First-principles data

## WRu (space group Pmma)
r2SCAN meta-GGA results
density of states within about 0.4 eV of the Fermi level: 1.014 states/eV per atom

## Sn5Ge2Si3 (space group Imm2), neutral Sn-on-Ge antisite (site 2 of 2), 30-atom cell
r2SCAN+D3(BJ)-ATM results
density of states within about 0.4 eV of the Fermi level: 0.090 states/eV per atom

## Ti2Nb3Ru5 (space group C2/m), (100) face, 12.9 Å film
r2SCAN meta-GGA results
density of states within about 0.2 eV of the Fermi level: 0.686 states/eV per atom

## AlB2P2As, (100) surface slab, about 9 Å thick (on the ordered crystal's own axes)
HISS results
remark: doubtful: the gap is so narrow that the bands may be crossed or inverted
computed smallest direct gap: 1.192 eV